1. Be4IrEr (F-43m, No. 216), (111)-oriented surface: DFT (r2SCAN) (remark: may be polar) surface energy γ 1.95 J m-2
2. Rb6PdGe2S8 (P-1): rev-vdW-DF2 ΔHf -1.00 eV per atom
3. PdCaO3 (Cmcm, No. 63), (131)-oriented surface: DFT (r2SCAN) surface energy γ 1.62 J m-2
4. Os2O3Br4 (Pmmm), spin-orbit: if heavy: the Boltzmann equation for a metal (on r2SCAN's electron-phonon coupling, with PBEsol's spin-orbit correction) intrinsic (phonon-limited) resistivity ρe-ph at T = 300 K (r²SCAN plus SOC correction, if any) 25.16 μΩ·cm, electrical resistivity due to phonon scattering at 300 K in the direction of highest conductivity (r²SCAN plus any spin-orbit coupling correction) 10.34 μΩ·cm, resistivity anisotropy ρ_max/ρ_min (r2SCAN, with any spin-orbit correction) 777.90, electron MFP at 300 K (r²SCAN, incl. SOC correction if any) 7.7 nm, Drude relaxation time at 300 K (r2SCAN, with any spin-orbit correction) 14.6 fs, ρ(300 K) for 8 nm × 8 nm wire (r2SCAN, SOC-corrected where applicable) 11.4 μΩ·cm